Computed values

1. Si(100)-(2×1), with one H on each dimer atom, reaction Si-H* + Zr(NMe2)4 → Si-Zr(NMe2)3* + HNMe2 (ligand exchange on a hydrogen-ended surface), 1.18 nm² cell: transition-state theory on r²SCAN+rVV10 (remark: not checked against measurements) log10 of the rate constant of crossing the barrier in s⁻¹ (from the adsorbed state, 100 °C) 5.9, log10 of the rate constant of crossing the barrier in s⁻¹ (from the adsorbed state, 200 °C) 7.2, log10 of the rate constant of crossing the barrier in s⁻¹ (from the adsorbed state, 300 °C) 8.1, log10 of the rate constant of crossing the barrier in s⁻¹ (from the adsorbed state, 400 °C) 8.7
2. α-cristobalite SiO₂(101) with 4.9 single Si-OH groups per nm², reaction O-H* + SiHCl3 → O-SiHCl2* + HCl (first ligand exchange), 1.63 nm² surface cell: transition-state theory on HSE06-D3(BJ)//r²SCAN+rVV10 (remark: r2SCAN+rVV10 missed its lab check on barriers) log10 of the rate constant of crossing the barrier in s⁻¹ (from the adsorbed state, 300 °C) 4.6, log10 of the rate constant of crossing the barrier in s⁻¹ (from the adsorbed state, 400 °C) 5.6
3. H-covered Si(001)-2×1, reaction GeH2(g) + H* → GeH3* (insertion in a surface bond) at a surface Ge atom next to Ge, 2.36 nm² surface cell: transition-state theory on ωB97M-V//r²SCAN+rVV10 (remark: not checked against measurements) log10 of the rate constant of crossing the barrier in s⁻¹ (from the adsorbed state, 400 °C) 10.7, log10 of the rate constant of crossing the barrier in s⁻¹ (from the adsorbed state, 600 °C) 11.3, log10 of the rate constant of crossing the barrier in s⁻¹ (from the adsorbed state, 800 °C) 11.6, log10 of the rate constant of crossing the barrier in s⁻¹ (from the adsorbed state, 1000 °C) 11.8